Calculated properties

Sr2PtTiO6 (space group P21/c); HSE06 hybrid DFT; calculated lowest direct bandgap: 2.65 eV; calculated SOC-corrected band gap: 2.55 eV